{"formula": "In4HgAs4Se", "sg": "R3m", "xc": "DFT-HSE06", "remark": "doubtful: the gap is so narrow that the bands may be inverted", "hole eff. mass (directional harmonic avg.) [m_0]": 0.070}
{"formula": "CuYSTe", "sg": "R-3m", "xc": "DFT (LDA)", "hole eff. mass (directional harmonic avg.) [m_0]": 0.496}
{"formula": "Al3Ga2InP6", "sg": "P3m1", "xc": "optB88-vdW", "hole eff. mass (directional harmonic avg.) [m_0]": 0.359}
{"formula": "ZnBeS2", "sg": "Pmc21", "xc": "vdW-DF3-opt1", "hole eff. mass (directional harmonic avg.) [m_0]": 0.573}
{"formula": "CdPbSrO2ICl", "sg": "Cm", "xc": "MS-B86bl", "hole eff. mass (directional harmonic avg.) [m_0]": 1.244}
{"formula": "Pt3PdZr4Ge4", "sg": "P-43m", "xc": "AM05", "hole eff. mass (directional harmonic avg.) [m_0]": 0.431}
{"formula": "In3BP3Sb", "sg": "Amm2", "xc": "TASK", "hole eff. mass (directional harmonic avg.) [m_0]": 0.146}
{"formula": "GaCuSiSe4", "sg": "I-4", "xc": "DFT (LDA)", "remark": "doubtful", "hole eff. mass (directional harmonic avg.) [m_0]": 0.353}
{"formula": "Ge7Si3", "sg": "R3m", "xc": "optB86b-vdW", "hole eff. mass (directional harmonic avg.) [m_0]": 0.093}
{"formula": "KRbGa2Te4", "sg": "I422", "xc": "DFT-r2SCAN", "hole eff. mass (directional harmonic avg.) [m_0]": 0.641, "highest Γ-point phonon frequency of the simulation cell [cm^-1]": 225.9, "ΔE_mix vs. I4/mcm RbGaTe2 and I4/mcm KGaTe2 [meV atom⁻¹]": 2.394}
{"formula": "Rb4SiCN4", "sg": "C2/m", "xc": "DFT-r2SCAN", "remark": "doubtful", "hole eff. mass (directional harmonic avg.) [m_0]": 3.524}
{"formula": "MgCa2TeS2", "sg": "C2/c", "xc": "DFT-PBEsol", "hole eff. mass (directional harmonic avg.) [m_0]": 0.460, "Hill shear modulus [GPa]": 34.25, "E_VRH [GPa]": 84.91, "highest Γ-point phonon frequency of the simulation cell [cm^-1]": 309.7, "Voigt-Reuss-Hill Poisson ratio ν_VRH": 0.240, "longitudinal wave velocity of the polycrystalline aggregate [km/s]": 5.382}
{"formula": "AuSr2As", "sg": "R3m", "xc": "mTASK", "hole eff. mass (directional harmonic avg.) [m_0]": 1.385}
{"formula": "LaK2RbCl6", "sg": "R3", "xc": "DFT-PBEsol", "remark": "doubtful", "hole eff. mass (directional harmonic avg.) [m_0]": 9.130}
{"formula": "La2TeH4", "sg": "R-3m", "xc": "DFT-PBEsol", "hole eff. mass (directional harmonic avg.) [m_0]": 0.644, "Hill shear modulus [GPa]": 41.09, "E_VRH [GPa]": 102.7, "single-crystal elastic constant C11 [GPa]": 140.0, "single-crystal elastic constant C12 [GPa]": 43.06}
{"formula": "ordered Ta0.25Nb0.75N", "sg": "Cm", "xc": "DFT-r2SCAN", "remark": "doubtful", "hole eff. mass (directional harmonic avg.) [m_0]": 0.190}
{"formula": "HgMnIn2F6", "sg": "Fm-3m", "xc": "OFR2", "hole eff. mass (directional harmonic avg.) [m_0]": 2.454, "largest single-site spin moment (m_max) [μ_B]": 2.774}
{"formula": "GaNaS2", "sg": "P-3m1", "xc": "DFT-PBEsol", "hole eff. mass (directional harmonic avg.) [m_0]": 0.560, "Hill shear modulus [GPa]": 31.31, "E_VRH [GPa]": 79.86, "single-crystal elastic constant C11 [GPa]": 122.8, "single-crystal elastic constant C12 [GPa]": 47.61}
{"formula": "Ga2AlP2Sb", "sg": "Cm", "xc": "DFT-r2SCAN", "remark": "doubtful", "hole eff. mass (directional harmonic avg.) [m_0]": 0.214}
{"formula": "KLaTi2O6", "sg": "C2/m", "xc": "SCAN", "remark": "doubtful", "hole eff. mass (directional harmonic avg.) [m_0]": 1.442}
{"formula": "SnLi2S3", "sg": "Imm2", "xc": "DFT (LDA)", "hole eff. mass (directional harmonic avg.) [m_0]": 1.314}
{"formula": "ordered Sc0.5In0.5N", "sg": "P3m1", "xc": "MN15-L", "remark": "doubtful", "hole eff. mass (directional harmonic avg.) [m_0]": 0.455}
{"formula": "SnY2CaO6", "sg": "R3", "xc": "DFT-r2SCAN", "remark": "doubtful", "hole eff. mass (directional harmonic avg.) [m_0]": 2.402}
{"formula": "NbGaO4", "sg": "F-43m", "xc": "DFT-PBEsol", "remark": "doubtful", "hole eff. mass (directional harmonic avg.) [m_0]": 3.776}
{"formula": "In2Tl3I5", "sg": "C2/m", "xc": "BLYP", "remark": "doubtful", "hole eff. mass (directional harmonic avg.) [m_0]": 0.417}
{"formula": "ordered Mg0.25Hg0.25Zn0.5Te", "sg": "I-42m", "xc": "AK13", "hole eff. mass (directional harmonic avg.) [m_0]": 0.371}
{"formula": "Tl2AgIrCl6", "sg": "P-3m1", "xc": "SCAN", "hole eff. mass (directional harmonic avg.) [m_0]": 1.923}
{"formula": "RbCs2PF6", "sg": "Fm-3m", "xc": "DFT-PBEsol", "hole eff. mass (directional harmonic avg.) [m_0]": 1.593, "Hill shear modulus [GPa]": 11.77, "E_VRH [GPa]": 31.68, "single-crystal elastic constant C11 [GPa]": 65.81, "single-crystal elastic constant C12 [GPa]": 18.52}
{"formula": "Cs3AuI2", "sg": "I4/mmm", "xc": "WC", "hole eff. mass (directional harmonic avg.) [m_0]": 1.318}
{"formula": "BSi2As", "sg": "I-42d", "xc": "r2SCAN+rVV10", "remark": "doubtful: the gap is so narrow that the bands may be inverted", "hole eff. mass (directional harmonic avg.) [m_0]": 0.255}
{"formula": "TaLi3S3Te", "sg": "R3m", "xc": "r2SCAN-L", "hole eff. mass (directional harmonic avg.) [m_0]": 1.880}
{"formula": "SnHgPb3S5", "sg": "R3m", "xc": "DFT-r2SCAN", "hole eff. mass (directional harmonic avg.) [m_0]": 0.366}